Task: estimate the PET-OMAD-S (machine-learned potential) result for a neutral C interstitial in Y7Pt3 (space group P63mc) (40-atom cell, Pt-rich).
Answer: defect formation energy -0.12 eV

Task: estimate the r2SCAN+rVV10 result for a neutral Te-on-Se antisite defect (site 2 of 5) in Cd₃Zn₃Se₅Te (space group Cm) (pure-element reservoirs, 36-atom supercell) (remark: doubtful: it includes the strain energy of another functional's geometry).
Answer: defect formation energy 0.65 eV

Q: What does rMS-RPBEl give for a neutral missing Ba atom in Ba₂Bi₂O₂Te₃ (space group C2/m) (pure-element reservoirs, 27-atom supercell) (remark: doubtful: it includes the strain energy of another functional's geometry)?
A: The defect formation energy is 6.30 eV.

Q: What does r2SCAN+D4 give for a neutral missing S atom (next to 1 La, 2 Na and 3 Sr) in NaSr₂LaS₄ (space group P2/m) (pure-element reservoirs, 32-atom supercell)?
A: The defect formation energy is 5.03 eV.

Q: What does DFT-r2SCAN give for a neutral Si interstitial in SnGe11Si2 (space group Cm) (42-atom cell, from the pure elements)?
A: The defect formation energy is 3.85 eV.

Q: What does SevenNet-0 (machine-learned potential) give for a neutral missing Rh atom in La₂Rh₃Ge (space group P6₃/mmc) (pure-element reservoirs, 36-atom supercell)?
A: The defect formation energy is 1.70 eV.

Q: What does MACE-MPA-0 (machine-learned potential) give for neutral Li in an interstitial position in β-InSe (32-atom supercell, Se-rich conditions) (remark: doubtful: it includes the strain energy of another functional's geometry)?
A: The defect formation energy is -1.34 eV.

Task: estimate the DFT-HSE06 result for a neutral missing Ga atom (next to 6 Hf and 8 Pd) in HfPd₃Ga₂ (space group P-3m1) (pure-element reservoirs, 36-atom supercell) (remark: doubtful: it includes the strain energy of another functional's geometry).
Answer: defect formation energy 2.43 eV